Q: What does DFT (r2SCAN) give for Cu4SrBaO4 (#119)?
A: The formation energy is -1.53 eV per atom.

Q: What does DFT (PBEsol) give for quaternary Heusler AlCoFeTi?
A: The formation energy is -0.62 eV per atom.

Q: What does r²SCAN+D3(BJ) give for In4TeSeS2 (#160)?
A: The formation energy is -0.63 eV per atom.

Q: What does vdW-DF2 give for Mg2HgPb (Fm-3m)?
A: The formation energy is -0.01 eV per atom.

Q: What does DFT (r2SCAN) give for Ru3MoSi2 (#123)?
A: The formation energy is -0.48 eV per atom.

Q: What does MACE-MPA-0 (machine-learned potential) give for Al6Zn2Au (#189)?
A: The formation energy is -0.04 eV per atom.

Task: estimate the DFT (r2SCAN) result for Cu3InO2 (#3).
Answer: formation energy -0.49 eV per atom

Q: What does DFT (PBEsol) give for Hg6SeTe5 (Pmm2)?
A: The formation energy is -0.15 eV per atom.